Calculated properties

compound & symmetry & system & method & remark & result \\
\hline
(100) La21Fe8C12Bi7 surface & Fm-3m, cubic & a half-occupied layer of C termination above 4 La & r2SCAN meta-GGA & - & work function Φ 2.75 eV \\
Y6Zn23 & Fm-3m & neutral Y vacancy, Y-rich & r2SCAN meta-GGA & - & ΔE_f without atomic relaxation 3.08 eV \\
(0001) LaRh3Si2 surface & P6/mmm, hexagonal & LaSi2 termination above 3 Rh & r2SCAN meta-GGA & - & work function Φ 3.49 eV \\
calcium carbodiimide & R-3m, rhombohedral & Ca_i, in the growth that favours it most & r2SCAN with HSE06 band edges & further charges may be stable & defect formation energy of the +2 charge state for E_F at the valence band edge -2.70 eV; defect formation energy of the +1 charge state for E_F at the valence band edge -0.21 eV; defect formation energy of the 0 charge state for E_F at the valence band edge 2.82 eV \\
(110) MgPd2Cu surface & Fm-3m, cubic & MgPd2Cu termination above MgPd2Cu & r2SCAN meta-GGA & - & displacement of surface magnesium atoms away from the middle of the slab 0.15 Å; displacement of surface palladium atoms away from the middle of the slab -0.11 Å; displacement of surface copper atoms away from the middle of the slab -0.03 Å \\
tungsten(VI) oxytetrabromide & I4, tetragonal & Tb_W & r2SCAN+rVV10 with HSE06 band edges & further charges may be stable & zero-phonon line for hole capture in charge state -2 1.43 eV; relaxation energy for hole capture in charge state -2 0.69 eV; avg. phonon energy (h⁺ capture at q = -2) 7 meV; Huang–Rhys factor S (lower bound, hole capture, q = -2) 94.2; classical barrier ΔE_b for non-radiative hole capture in the -2 charge state 0.20 eV; PL peak position for radiative hole capture by the -2 charge state 0.74 eV \\
(010) VB2O4 surface & C2/c, monoclinic & VO2 termination above 2 B & r2SCAN+U & - & occupied surface-state energy referenced to the valence band top 0.26 eV; lowest empty surface level below the bottom of the conduction band 1.02 eV; directionally averaged tensile surface stress -0.5 N/m \\
ordered SrSe0.2S0.8 & C2/m, monoclinic & F_Se & HSE06 hybrid DFT & further charges may be stable & donor level (+/0) above E_v 3.24 eV; donor level (+/0) below E_c 0.05 eV \\
AgAlTeS & Cc & (11-1) surface, ending in Ag over S, from the bulk band edges & r2SCAN+rVV10 & - & E_vac − E_VBM 5.52 eV \\
BaCu2O2 & I41/amd, tetragonal & Fe_Cu, in the growth that favours it most & r2SCAN with HSE06 band edges & - & defect formation energy at mid-gap 2.20 eV \\
Cu5Sn2S7 & C2 & (112) surface, ending in 5 S over 2 S & r2SCAN meta-GGA & - & work function Φ 6.18 eV \\
La4SiO8 & Pnma, orthorhombic & La_i & r2SCAN with HSE06 band edges & further charges may be stable & unpaired electron count at charge +4 1; unpaired electron count at charge +3 0.00; unpaired electron count at charge +2 1; unpaired electron count at charge +1 2 \\